{"compound": "WSi2", "space_group": "I4/mmm", "system": "free-standing 2.04 nm diameter [100] nanowire, 78 atoms per repeat, as W26Si52", "method": "RPBE on rescaled r²SCAN geometries", "remark": "functionals differ widely on its moments; its moments gain little, and may vanish with more k-points", "max. site magnetic moment [Bohr magnetons]": 0.00}
{"compound": "niobium phosphide (NbP)", "space_group": "I4_1md", "system": "freestanding 0.67 nm thick membrane with (100) surface orientation, made, slab of 4 atomic layers, ordered N adlayer (2.6 atoms/nm²) on the top surface", "method": "RPBE on rescaled r²SCAN geometries", "remark": "functionals differ widely on its moments", "max. site magnetic moment [Bohr magnetons]": 0.00}
{"compound": "Al2Sc", "space_group": "Fd-3m", "system": "free-standing 0.8 nm diameter [110] nanowire, 15 atoms per repeat, as Al10Sc5", "method": "PBEsol on rescaled r²SCAN geometries", "max. site magnetic moment [Bohr magnetons]": 0.34, "algebraically smallest magnetic moment on any atom (largest moment defined as positive) [Bohr magnetons]": 0.00, "net magnetic moment per 15-atom cell (sum of atomic moments) [Bohr magnetons]": 1.07}
{"compound": "GaN", "space_group": "P63mc", "system": "cleavage through a sheet of interstitial H in the (10-10) plane, wurtzite structure, 6.04 H per nm² or 1 per primitive cell of the plane, neutral cell, cut between atomic planes 1.84 Å apart, with Ga and N outermost on both sides", "method": "DFT-r2SCAN", "largest magnetic moment on any atom after complete rigid separation [Bohr magnetons]": 0.24}
{"compound": "Pt2Al3 intermetallic", "space_group": "P-3m1", "system": "free-standing [2-1-10] NW (diameter 0.58 nm), 7 atoms per unit cell, composition Al4Pt3", "method": "RPBE on rescaled r²SCAN geometries", "remark": "functionals differ widely on its moments", "max. site magnetic moment [Bohr magnetons]": 0.00}